DFT results

Task: estimate the HSE06 hybrid DFT result for Nb-doped monoclinic Hf0.5Zr0.5O2 (P21/c) with 12.5% of cation sites doped and charge-compensating cation vacancies on 3.12% of cation sites (no applied stress, one SQS realization with cell contents Zr14Hf13Nb4O64) (remark: not checked against measurements).
Answer: tr(ε∞)/3 4.50